Simulation summary

[r2SCAN+rVV10] ordered GeSe0.75S0.25 (space group P-1), I atom occupying a Se lattice site (ISe), ordered-alloy cell, site 2i, Ge coordination number 3, mean interatomic distance to these Ge atoms 2.57 Å: distance from the I atom to its nearest neighbour, Ge (charge +1) = 2.83 Å, displacement of the I atom from the lattice site (charge +1) = 0.03 Å, distance from the I atom to its nearest neighbour, Ge (charge -1) = 2.94 Å, displacement of the I atom from the lattice site (charge -1) = 0.12 Å